TaN(001)/a-Al<sub>2</sub>O<sub>3</sub>/TaN(001) (+4.8 O/nm²), Ta atom (bonded to 5 N at 2.22 to 2.28 Å; 1.8 Å from the defect's centre; 4.4 Å into the electrode from the electrode's outer plane) at an N vacancy (4.4 Å into the electrode from the electrode's outer plane) in a stack by PBEsol ΔSCF on r2SCAN geometries (remark: atoms' shifts narrowly missed their lab check; one small model of the interface; the stack has a lower, rebuilt form) → XPS binding-energy shift of Ta 4f from the same atom's defect-free value -0.66 eV, initial-state term of ΔE<sub>B</sub>(Ta 4f) relative to the same atom in the defect-free model -0.71 eV, final-state (screening) contribution to the Ta 4f binding energy shift relative to the same atom in the defect-free structure 0.05 eV
monoclinic hafnium(IV) oxide, Sr incorporated on the Hf sublattice complexed with Ta incorporated on the Hf sublattice, charge -1, atom: Ta with 7 O at 1.90 to 2.25 Å, part of the defect by PBEsol ΔSCF on r2SCAN geometries (remark: such values missed their lab check, which had only other elements; the frozen core may make Ta's shifts 10 to 20% too large) → Ta 4f core-level shift with respect to Ta_Hf in the +1 charge state -0.62 eV